DFT results

The Si primary knock-on atom (PKA) in O₂Si (α-quartz structure, bonded to 4 O, 180-atom cell at 0 K, kicked about 3° off the line of one of its bonds, away from that neighbour, 66° from pointing at a bonded neighbour, 68° from the c axis, on a line that passes 1.4 Å from the Si atom 4.7 Å ahead, one trajectory after a recoil of 39.1 eV) was studied in r2SCAN molecular dynamics, where its E_pot(t = 37.21 fs) − E_pot(perfect crystal) equals 27.30 eV, its E_pot(t = 55.77 fs) − E_pot(perfect crystal) equals 30.00 eV, its E_pot(t = 81.69 fs) − E_pot(perfect crystal) equals 30.90 eV, its E_pot(t = 123.84 fs) − E_pot(perfect crystal) equals 31.18 eV, its E_pot(t = 186.12 fs) − E_pot(perfect crystal) equals 28.46 eV and its E_pot(t = 276.51 fs) − E_pot(perfect crystal) equals 24.45 eV.
Within r2SCAN molecular dynamics, the N primary knock-on atom (PKA) in N₄Si₃ (β-Si₃N₄, site off the C3 axes, CN = 3 (Si), 182-atom cell, T = 0 K, E_PKA = 27.1 eV, initial velocity ∥ [-0.28 -0.4 0.68 1], 27° from a PKA→neighbor bond, impact parameter b = 0.5 Å to N at 2.8 Å along the path, one MD run) is found to have an E_pot(t = 26.26 fs) − E_pot(perfect crystal) of 15.61 eV, an E_pot(t = 39.96 fs) − E_pot(perfect crystal) of 19.67 eV, an E_pot(t = 58.09 fs) − E_pot(perfect crystal) of 18.98 eV, an E_pot(t = 88.11 fs) − E_pot(perfect crystal) of 18.47 eV, an E_pot(t = 130.17 fs) − E_pot(perfect crystal) of 17.40 eV and an E_pot(t = 196.84 fs) − E_pot(perfect crystal) of 15.63 eV.
A recoiling O atom in Al2O3 (corundum structure, bonded to 4 Al, 190-atom cell at 0 K, kicked about 3° off [11-20], 24° from pointing at a bonded neighbour, on a line that passes 0.2 Å from the O atom 4.8 Å ahead, one trajectory after a recoil of 42.8 eV) was studied in RPBE on r2SCAN geometries (remark: not checked against measurements), where its excess potential energy ΔE_pot over the pristine lattice at the trajectory's highest-energy snapshot equals 29.71 eV.
Within RPBE on r2SCAN geometries, the Si primary knock-on atom (PKA) in CSi in P6₃mc, No. 186 (4H structure, 0 K, supercell of 192 atoms, struck atom 4-fold coordinated by C on one of the symmetry-distinct sites, initial kinetic energy 24.8 eV, directed ≈3° from [10-10] and 17° from the line to a bonded atom, aimed 0.5 Å wide of the C atom 1.8 Å down the path, one simulation) (remark: not checked against measurements) is found to have an excess potential energy ΔE_pot over the pristine lattice at the trajectory's highest-energy snapshot of 20.27 eV.
The O primary knock-on atom (PKA) in HfO₂ (monoclinic baddeleyite structure, axes a < b < c, β = 99°, bonded to 4 Hf, 192-atom cell at 0 K, kicked along [-1 0.34 0.28], 20° from pointing at a bonded neighbour, on a line that passes 0.7 Å from the Hf atom 2.0 Å ahead, one trajectory after a recoil of 29.7 eV) was studied in r2SCAN (remark: not checked against measurements; the pseudopotentials are a few % off in the closest collision), where its excess potential energy ΔE_pot over the pristine lattice at the trajectory's highest-energy snapshot equals 21.56 eV.
A recoiling Ge atom in Ge in Fd-3m (bonded to 4 Ge, 144-atom cell at 0 K, kicked along [0.69 1 -0.38], 54° from pointing at a bonded neighbour, on a line that passes 1.3 Å from the Ge atom 4.5 Å ahead, one trajectory after a recoil of 27.1 eV) was studied in r2SCAN molecular dynamics, where its E_pot(t = 59.95 fs) − E_pot(perfect crystal) equals 10.30 eV, its E_pot(t = 88.25 fs) − E_pot(perfect crystal) equals 13.74 eV, its E_pot(t = 133.49 fs) − E_pot(perfect crystal) equals 17.55 eV, its E_pot(t = 200.87 fs) − E_pot(perfect crystal) equals 20.75 eV, its E_pot(t = 299.93 fs) − E_pot(perfect crystal) equals 15.93 eV and its E_pot(t = 443.25 fs) − E_pot(perfect crystal) equals 14.35 eV.
Within HSE06 on r2SCAN geometries, a recoiling Si atom in Si in Fd-3m (bonded to 4 Si, 144-atom cell at 0 K, kicked along [-0.46 -1 -0.53], 60° from pointing at a bonded neighbour, on a line that passes 0.8 Å from the Si atom 4.4 Å ahead, one trajectory after a recoil of 13.1 eV) (remark: not checked against measurements) is found to have an excess potential energy ΔE_pot over the pristine lattice at the trajectory's highest-energy snapshot of 11.68 eV.
Within r2SCAN molecular dynamics, a recoiling Si atom in SiGe in F-43m (bonded to 4 Ge, 144-atom cell at 0 K, kicked about 3° off [110], 38° from pointing at a bonded neighbour, on a line that passes 0.2 Å from the Si atom 3.9 Å ahead, one trajectory after a recoil of 20.6 eV) is found to have an E_pot(t = 415.71 fs) − E_pot(perfect crystal) of 12.52 eV, an E_pot(t = 619.42 fs) − E_pot(perfect crystal) of 11.38 eV and an E_pot(t = 932.42 fs) − E_pot(perfect crystal) of 9.33 eV.
The C primary knock-on atom (PKA) in C in Fd-3m, No. 227 (184-atom simulation box at 0 K, one trajectory at recoil energy 46.9 eV, 4 bonded C neighbours, knock-on along [0.69 1 -0.38] at 54° to the direction towards one of them, C atom 4.3 Å forward along the recoil axis and 0.8 Å off it) was studied in r2SCAN (remark: not checked against measurements), where its excess potential energy ΔE_pot over the pristine lattice at the trajectory's highest-energy snapshot equals 37.88 eV.
Within HSE06 on r2SCAN geometries, the O primary knock-on atom (PKA) in MgO in Fm-3m, No. 225 (184-atom simulation box at 0 K, one trajectory at recoil energy 42.8 eV, 6 bonded Mg neighbours, knock-on along [0.2 -0.44 1] at 26° to the direction towards one of them, Mg atom 4.6 Å forward along the recoil axis and 0.8 Å off it) (remark: not checked against measurements) is found to have an excess potential energy ΔE_pot over the pristine lattice at the trajectory's highest-energy snapshot of 30.92 eV.
The N primary knock-on atom (PKA) in AlN in P6₃mc, No. 186 (B4 (wurtzite) structure, knock-on atom with 4 bonds to Al, 192-atom box at 0 K, knock-on direction [-0.79 -0.21 1 -0.34], 40° from aiming at a first neighbour, Al atom at forward distance 1.5 Å and lateral offset 1.2 Å, one simulation with 29.7 eV initial kinetic energy) was studied in RPBE on r2SCAN geometries (remark: not checked against measurements), where its excess potential energy ΔE_pot over the pristine lattice at the trajectory's highest-energy snapshot equals 22.45 eV.